| compound | method | remark | result |
|---|---|---|---|
| Pm-3m VIr3(110) on F-43m AlP(110) | r2SCAN+rVV10 with HSE06 band edges | this method failed a lab check: a barrier's change between two metals on one substrate | Schottky barrier height for electrons 0.82 eV; Schottky barrier height for holes 1.45 eV |
| P63/mmc Cr2AlC(0001) on Pmc21 ScAlN2(100) [wurtzite (11-20)] | r2SCAN+rVV10 | - | shortest distance across the interface 2.10 Å; interface dipole potential 0.91 eV |
| film of YZn(100) on SrMoO₄(001) | r2SCAN+rVV10 | this method failed a lab check: work of separation | ideal work of separation (W_sep) 1.83 J/m2 |
| LaPt₅/GaAs(110) stack | r2SCAN with HSE06 band edges | this method failed its lab check | Schottky barrier height for electrons 0.68 eV; Schottky barrier height for holes 0.54 eV |